Computed values

When cadmium(II) selenide in No. 216 (under (111)[11-2] shear, all other stress components relaxed) is calculated with DFT (r2SCAN), the minimum Cd–Se distance at maximum stress among atoms that are neighbors in the unstrained crystal is 2.65 Å and the d_max(Cd–Se) at peak stress over pairs that are neighbors at zero strain is 2.72 Å.